Computed values

Calculations on CaPt3P (calcium platinum phosphide) (C2/m) with MS-PBEl yield a mean density of states in a window of roughly ±0.4 eV centred on EF of 0.404 states/eV per atom. With LDA, we obtain for Ba-site Rb (4-fold site) in Ba3YSb3 (barium yttrium antimonide) (C2/c) (1 in 12) (remark: doubtful: it includes the strain energy of another functional's geometry) an energy of substitution of 1.57 eV. Calculations on a (100) slab of AgCd2AlSe4 (silver cadmium aluminum selenide) (I-42m) (15.0 Å film) with HSE06 yield a ⟨dNN⟩ of 2.468 angstrom, a slab thickness between the outermost nuclei of 15.44 angstrom and a shortest nearest-neighbor distance of 2.331 angstrom. With HSE06, we obtain for Na4CdAs2 (sodium cadmium arsenide) (R-3m) an a of 5.135 angstrom, a lattice constant c of 26.38 angstrom, a theoretical density of 2.929 g/cm^3, a ⟨dNN⟩ of 2.779 angstrom and a shortest nearest-neighbor distance of 2.491 angstrom.